First-principles data

compound & space group & theory & remark & energy of mixing from YbIn and GdIn in the Pm-3m structure [meV/atom] \\
\hline
Yb2GdIn3 & P-3m1 & PBEsol+SOC & doubtful: the cell and its end members may not have kept one structure & 2.731 \\